DFT results

Q: What does r²SCAN+D3(BJ) give for an ultrathin sheet of Ta₂CrS₅Se in Cm (1-layer) (remark: doubtful)?
A: The work function is 5.77 eV.

Task: estimate the DFT (PBEsol) result for Au2SeSO8 in P-4 (remark: doubtful: the average over energy may be far from the value at the Fermi level itself, and can even change the other way).
Answer: density of states within about 0.4 eV of the Fermi level 0.442 states/eV per atom

Q: What does DFT (PBEsol) give for a (001)-oriented surface of Tl₂ReCl₂Br₄ in C2/m (film thickness 17.7 Å) (remark: not the ground state)?
A: The ionization potential is 5.40 eV.

Task: estimate the MACE-MPA-0 (machine-learned potential) result for CaZn2Sn2 in Fmmm.
Answer: shear modulus (Hill average) 14.52 GPa, Young's modulus (Hill average) 39.66 GPa, elastic constant C11 56.13 GPa, elastic constant C12 44.17 GPa, elastic constant C13 41.47 GPa and elastic constant C33 81.55 GPa

Q: What does r2SCAN meta-GGA give for a (100)-oriented surface of RhNiP in P4/nmm (film thickness 8.7 Å)?
A: The surface energy is 1.89 J/m2.

Q: What does PET-OMat-S (machine-learned potential) give for a (100)-oriented surface of TiAgIn in C2/m (film thickness 14.3 Å)?
A: The surface energy is 1.09 J/m2.

Task: estimate the HSE06 hybrid DFT result for the (100) surface of Sr5S4Se in C2/m (18.4 Å film).
Answer: ionization potential 4.01 eV

Q: What does HSE06 hybrid DFT give for Fe₇GaAl₄ in P3̄m1 (remark: doubtful: the run may have ended in a false, metastable or unconverged electronic or spin state)?
A: The density of states within about 0.4 eV of the Fermi level is 0.310 states/eV per atom, the spin polarisation near the Fermi level is -41.66 % and the largest spin moment on one atom is 2.876 μB.

Q: What does HSE06 hybrid DFT give for the (101) surface of Nb2Ir2In in P4/mbm (9.6 Å film)?
A: The computed band gap is 0.00 eV.

Task: estimate the optB88-vdW result for As incorporated on the S sublattice in Ga₂S₂Te in I4₁md (1 in every 12 substituted) (remark: doubtful).
Answer: net spin moment of the cell 0.333 μB and largest spin moment on one atom 0.060 μB

Q: What does optB86b-vdW give for the (11-20) surface of TiCoSi4 in R-3m (9.0 Å film) (remark: doubtful: it includes the strain energy of another functional's geometry)?
A: The surface energy is 1.95 J/m2.

Q: What does HSEsol give for Si₂Se in Cmcm?
A: The computed band gap is 0.44 eV.

Task: estimate the r²SCAN-L result for Zr substituting for Ti in TiW2 in Fd-3m (1 in 8).
Answer: density of states within about 0.4 eV of the Fermi level 0.518 states/eV per atom

Q: What does DFT (PBEsol) give for Ni incorporated on the Cd sublattice in stannite-type Cu₂CdGeTe₄ (1 in every 4 substituted) (remark: doubtful: the moment doesn't fit the electron count, so bands are partly filled on this k-mesh)?
A: The net spin moment of the cell is 0.592 μB and the largest spin moment on one atom is 0.228 μB.

Q: What does DFT (PBEsol) give for a neutral Si-on-Ge antisite defect (site 5 of 5) in ordered Si₀.₅Ge₂.₅N₄ in Pm (periodic cell with 28 atoms)?
A: The computed widest gap near the Fermi level is 2.397 eV and the computed gap between filled and empty levels is 2.397 eV.

Task: estimate the HISS result for a (100)-oriented surface of SrTcO₃ in C2/m (film thickness 18.2 Å).
Answer: ionization potential 4.63 eV

Q: What does MACE-MPA-0+D3(BJ) (machine-learned potential) give for Ca2PtO4 in Pbam?
A: The volume is 12.5 Å³/atom.

Task: estimate the HSEsol result for P incorporated on the Ge sublattice (site 1 of 5) in SnSi₆C₂Ge₅ in P1 (1 in every 10 substituted).
Answer: density of states within about 0.4 eV of the Fermi level 0.111 states/eV per atom

Q: What does DFT (PBEsol) give for Ba₄Sr₂Ca₃ in C2/m?
A: The density of states within about 0.2 eV of the Fermi level is 1.441 states/eV per atom.

Task: estimate the PET-OMAD-S (machine-learned potential) result for a neutral Te-on-Zn antisite defect (site 3 of 3) in CdZn₃S₂Te₂ in Pm (32-atom cell, chemical potentials of the pure elements).
Answer: formation energy 2.80 eV

Q: What does SevenNet-0 (machine-learned potential) give for Sc3CoZn2 in P4/mmm?
A: The elastic constant C44 is 23.39 GPa, the Poisson's ratio (Hill average) is 0.379, the longitudinal speed of sound in a polycrystal is 4.679 km/s, the transverse speed of sound in a polycrystal is 2.067 km/s and the elastic Debye temperature is 267.4 K.

Task: estimate the rev-vdW-DF2 result for BaMgAl₂Si in Imm2.
Answer: density of states within about 0.2 eV of the Fermi level 0.301 states/eV per atom

Task: estimate the DFT (PBEsol) result for Ba₄IrCuZn₂ in P6̄m2 (remark: without LO-TO splitting).
Answer: highest zone-center phonon 186 cm-1

Task: estimate the r2SCAN meta-GGA result for the (010) surface of Ru2PtGa3 in Cmmm (12.7 Å film).
Answer: surface energy 1.76 J/m2